formula, symmetry, system, expt., theory, remark, result
Sn2PbSiO8, C2/m, -, -, MGGAC, -, hole mass (harmonic mean over directions) 1.613 m_e
Sn2Se3, R-3m, -, -, optB88-vdW, without LO-TO splitting, highest zone-center phonon 198 cm⁻¹
Cs2AuCl, Cmcm, -, -, DD-r2SCANH, -, calculated smallest direct gap 1.860 eV
ordered Sc0.2Ga0.4Al0.4N, R3m, -0.5% biaxial strain parallel to (0001), -, PET-OMat-S (machine-learned potential), -, "energy relative to the unstrained cell 0.740 meV/atom; mean in-plane stress, positive in tension -1.982 GPa"
LiTiRhSi, F-43m, -, -, PET-OMAD-S+D3(BJ) (machine-learned potential), -, lowest optical phonon at the zone centre (negative if imaginary) 246.1 cm⁻¹
W5Ag, Cmmm, +2% biaxial strain parallel to (001), -, r2SCAN+D3(BJ)+SOC, -, "density of states within about 0.2 eV of the Fermi level 0.717 states/eV per atom; energy relative to the unstrained cell 17.88 meV/atom; mean in-plane stress, positive in tension 8.486 GPa"
Y6In3PN2, C2/m, -, -, DFT (LDA), doubtful: it includes the strain energy of another functional's geometry, formation energy -1.17 eV per atom
L12 AuCu3, -, -, -, EAM (force field), without LO-TO splitting, highest zone-center phonon 223 cm⁻¹
η-AuSn4, Ccce, "+1.6% uniaxial strain along [001], other dimensions held", -, DFT-HSE06, -, calculated band gap 0.00 eV
EuMnSbF, Pmmn, at a pressure of 1.5 GPa, -, DFT-PBEsol, -, magnetic moment 0.00 μB per atom
Ir7Cu, Fm-3m, -, -, PET-OMat-S (machine-learned potential), without LO-TO splitting, highest zone-center phonon 202 cm⁻¹
ordered TiGe0.5Si0.5, Pmma, -, -, r2SCAN+rVV10, -, volume 17.3 Å³ per atom
GaB2Sb3, P3m1, -, -, DFT (LDA), -, volume 20.7 Å³ per atom
HgBr2, P3m1, -, "HgBr2 (Cmc21): formation enthalpy -40.7 kcal/mol, or -0.588 eV/atom (298 K)", DFT-r2SCAN, doubtful: it includes the strain energy of another functional's geometry, formation energy -0.64 eV per atom
Mg2CdZnTe4, P-4m2, "+3% biaxial strain in the (110) plane, other dimensions held", -, DFT-HSE06, -, calculated smallest direct gap 2.101 eV
AgCu2Pt, Ama2, -, -, PET-MAD-S 1.6 (machine-learned potential), -, formation energy -0.01 eV per atom
Pt5Ge, C2/m, -, -, optB88-vdW, -, density of states within about 0.2 eV of the Fermi level 0.891 states/eV per atom
MgCu2GeSe4, I-42m, -1.5% uniaxial strain along [001], -, MVS, -, calculated smallest direct gap 1.082 eV
ordered Ga0.625Al0.375Sb0.875As0.125, Pm, -, -, M06-SX, doubtful: it includes the strain energy of another functional's geometry, energy of mixing from Ga5Al3Sb8 and Ga5Al3As8 in the Amm2 structure 19.41 meV/atom
Cs3AgTe, P63/m, -1% uniaxial strain along [0001], -, DFT-PBEsol, without LO-TO splitting, highest zone-center phonon 168 cm⁻¹
MoSi, P2_13, -, -, DFT-r2SCAN, -, volume 14.3 Å³ per atom
TeAsI, P6_3mc, -, -, DD-r2SCANH, -, calculated band gap 1.50 eV
Ti2NbSi2, P4/mbm, uniaxial strain ε = -1.5% along [110], -, DFT-PBEsol, -, lowest optical phonon at the zone centre (negative if imaginary) 118.4 cm⁻¹
MgSn2S2Se, I4/mmm, -, -, MGGAC, -, onset of strong absorption (10 per μm) 1.806 eV; reflectance at 589 nm 39.87 %; refractive index at 589 nm 4.174; extinction coefficient at 589 nm 0.998; refractive index at 193 nm 1.756; extinction coefficient at 193 nm 1.602
NaAlP2Se4S2, P1, -, -, r2SCAN+D3(BJ)-ATM, -, formation energy -0.67 eV per atom
NiIn6, P4/mmm, -, -, DFT-HSE06, -, calculated band gap 0.00 eV
Rb2BiSbO4, C2, -, -, DFT-r2SCAN, -, volume 21.2 Å³ per atom
Ti2GaS, R3m, -, -, HSEsol, -, density of states within about 0.2 eV of the Fermi level 0.518 states/eV per atom; mean Fermi velocity 3.637 10⁵ m/s
NiAg2In4, R-3m, -, -, WC, -, density of states within about 0.2 eV of the Fermi level 0.435 states/eV per atom
ordered In0.5Ga0.5Te, P3m1, "ε_biax = +2.4% in the (0001) plane, all other strains zero", -, rVV10, -, lowest optical phonon at the zone centre (negative if imaginary) 16.06 cm⁻¹
Li2H6PtO6, P-3, -2.25% biaxial strain parallel to (0001), -, BEEF-vdW, without LO-TO splitting, highest zone-center phonon 3649 cm⁻¹
Na3AuTe2, R-3c, -, -, WC, -, volume 30.9 Å³ per atom